Computed values

r2SCAN meta-GGA predicts that the Na-Pd-Hg-Pb compound NaPd3HgPb4 (P6/mmm, hexagonal) has a highest Γ-point phonon frequency without LO–TO splitting of 201 1/cm, a lowest optic-mode frequency ω_opt,min of 28 1/cm and a frequency of Na vibrating in phase with its periodic images of 78 1/cm.
r2SCAN+rVV10 predicts that the potassium osmium oxide K2OsO4 (Pbam, orthorhombic) has a highest Γ-point phonon frequency without LO–TO splitting of 861 1/cm.
r2SCAN+rVV10 predicts that C2HN3 (P63/mcm, hexagonal) has a highest Γ-point phonon frequency without LO–TO splitting of 3604 1/cm, a dominant Raman peak position (120–400 cm⁻¹ window) of 381 1/cm, a Raman scattering efficiency of the strongest peak in the 120–400 cm⁻¹ range of 16.6 10⁻⁹ per cm and steradian, an area of the most intense Raman band in the 120–400 cm⁻¹ range as a percentage of the full-spectrum area of 2 % and a Raman efficiency summed over all non-longitudinal modes between 120 and 400 cm⁻¹ of 18.6 10⁻⁹ per cm and steradian.
r2SCAN meta-GGA predicts that LaPd2Hg3 (P6/mmm) has a highest Γ-point phonon frequency without LO–TO splitting of 177 1/cm and a lowest optic-mode frequency ω_opt,min of -33 1/cm.